Computed values

compound; space group; functional; remark; formation energy [eV per atom]
Cu₂CrInO₄; No. 12; GGA-PBEsol; not the ground state; -1.24
Y₂RuAgC; No. 123; GGA-PBEsol; -; -0.40